Calculated properties

At the DFT-PBE level, a Pb dopant on an Al site (site 1 of 5) in WMoAl$_{10}$ in P312, No. 149 (Pb doping level: 3.33%) shows a density of states within about 0.4 eV of the Fermi level of 0.215 states/eV per atom.

At the SCAN level, a neutral Si-site vacancy (site 2 of 2) in alpha-Si$_{3}$N$_{4}$ in P31c, No. 159 (28-site supercell, μ_Si at the Si-rich limit) (remark: doubtful: it includes the strain energy of another functional's geometry) shows a formation energy of 11.59 eV.

According to optB88-vdW, a (001)-oriented film of AlTaO$_{4}$ (approximately 10 Å thick) has an electron affinity of 3.99 eV.

At the PET-OMat-S (machine-learned potential) level, a (001) slab of NaLiV$_{2}$O$_{6}$ in C2/c, No. 15 (film 10.7 angstroms in thickness) shows a surface energy of 0.37 J/m².

According to DFT-PBEsol, the (001) surface of rock-salt SnTe in Fm-3m (9.4 Å film) has an electron affinity of 3.93 eV. Experiment gives SnTe (Fm-3m) an electron affinity of 4.2 eV (8e+20 carriers per cm³, from Al-Al2O3-SnTe junction, tunnelling).

At the DFT-PBEsol level, a (110) slab of γ-CuTi-type TiAg (film 6.1 angstroms in thickness) shows a surface energy of 1.82 J/m².

At the DFT-PBE level, the (11-20) surface of CuPt-ordered Ga2PAs in R3m (7.8 Å film) shows an electron affinity of 4.05 eV.

At the optB88-vdW level, WMoS$_{2}$Se$_{2}$ in Cm, No. 8 (remark: doubtful) shows a mean electron effective mass of 0.78 electron masses.

According to rSCAN, a (110)-oriented film of WGeSi (approximately 12 Å thick) has a density of states within about 0.2 eV of the Fermi level of 0.571 states/eV per atom.

According to DFT (LDA), the neutral H interstitial in tetragonal WO$_{3}$ in P4/nmm, No. 129 (-0.8% biaxial strain in the (001) plane, 32-atom supercell) has a net spin moment of the cell of 0.956 μB.

According to DFT-PBE, a (100) slab of WHfO$_{4}$ in Pmn2$_{1}$, No. 31 (film 6.1 angstroms in thickness) has a theoretical smallest direct gap of 0.273 eV.

According to DFT-r2SCAN, a nanosheet of Ge$_{2}$SbAlSe$_{5}$ in P3m1, No. 156 (2-layer slab) (remark: doubtful) has a work function of 3.99 eV.

At the PET-OMat-S (machine-learned potential) level, W$_{3}$Al$_{2}$MoN$_{6}$ in Cm, No. 8 (remark: doubtful: the cell and its end members may not have kept one structure) shows an energy of mixing from WMoN2 and WAlN2 in the Cm structure of -37.16 meV/atom.

At the DFT-PBEsol level, a (001) slab of CrB-type YbSi (film 15.3 angstroms in thickness) shows a work function of 3.40 eV.

At the PET-MAD-S 1.6 (machine-learned potential) level, Ga$_{4}$SbP$_{3}$ in P-43m, No. 215 shows a highest zone-centre vibration of the computed cell of 337.6 cm⁻¹ and an energy of mixing from GaSb and GaP in the F-43m structure of 66.12 meV/atom.

According to DFT-PBEsol, a (100) slab of GeSiO$_{4}$ in P2$_{1}$, No. 4 (film 4.4 angstroms in thickness) has a mean distance to the nearest neighbour of 1.652 Å, a distance between the film's outermost nuclei of 2.342 Å and a shortest distance between two atoms of 1.605 Å.

At the WC level, a sheet of CdMnBr4 shows an electron affinity of 4.10 eV.

According to DFT-PBE, the (11-20) surface of MoRuN2 in P63/mmc (7.2 Å film) has a surface energy of 1.63 J/m².

According to MS2, C substituting for N in Ge3N4 in I-43d (1 in 16) (remark: doubtful: it includes the strain energy of another functional's geometry) has a substitution energy of 2.15 eV.

According to DFT-r2SCAN, Sc$_{5}$Ta$_{5}$Ge$_{6}$ in Pm, No. 6 has a density of states within about 0.4 eV of the Fermi level of 0.571 states/eV per atom.

According to DFT-PBE, LiInAg$_{6}$O$_{4}$ in R-3m, No. 166 has an elastic constant C33 of 62.83 GPa, an elastic constant C44 of 4.57 GPa and a highest zone-centre vibration of the computed cell of 560.0 cm⁻¹.

According to PBE+D3, InGa$_{2}$AlSb$_{3}$As in Cm, No. 8 (remark: doubtful: it includes the strain energy of another functional's geometry) has a formation energy of -0.18 eV per atom.

According to DFT-PBE, Mo substituting for Ta in TaP in P-6m2 (under -1.2% of biaxial strain in the (0001) plane, 1 in 18) has a substitution energy of 0.53 eV.

At the WC level, the (100) surface of SrPbHf2O6 in I-42m (8.6 Å film) (remark: doubtful: it includes the strain energy of another functional's geometry) shows a surface energy of 1.38 J/m².

At the DFT-PBE level, ZrGeHf$_{4}$O$_{12}$ in I222, No. 23 (remark: doubtful) shows a hole mass (harmonic mean over directions) of 2.742 m_e.

At the LAK level, MoAs$_{2}$ in C2/m, No. 12 shows a density of states within about 0.4 eV of the Fermi level of 0.320 states/eV per atom.

At the DFT-PBEsol level, a neutral S vacancy in a sheet of PtS2 (under +2% of biaxial strain in its plane, 36-atom cell) (remark: doubtful) shows an ionization potential of 5.78 eV.

According to DFT-PBE, a Br dopant on a S site in InAlS$_{3}$ in R3c, No. 161 (1-in-18 replacement) has a lattice constant a of 6.403 Å, a lattice constant c of 17.32 Å, a mean distance from the doped site to its 4 nearest neighbours of 2.923 Å and a change in volume per atom of 3.203 %.

At the DFT-PBEsol level, a (110) slab of NaPb in P4/mmm, No. 123 (film 4.8 angstroms in thickness) shows a theoretical band gap of 0.00 eV.

At the PET-OMat-S+D3(BJ) (machine-learned potential) level, a Si dopant on a Ga site (site 4 of 6) in Ga$_{6}$PAs$_{5}$ in P3m1, No. 156 (1-in-18 replacement) shows a substitution energy of 1.08 eV.

According to PBE+D3(BJ), a nanosheet of VSnSe$_{4}$ in P2/m, No. 10 (thickness 1 layer) has a formation energy of -0.33 eV per atom.

At the GFN1-xTB (tight binding) level, Si$_{2}$CGe in P-4m2, No. 115 shows a density of states within about 0.4 eV of the Fermi level of 0.109 states/eV per atom.